DFT results

crystal  space group  theory  hole effective mass mh* harmonically averaged over directions [m_0]
orthorhombic AlInSc3N5  #44  DFT-LDA  0.467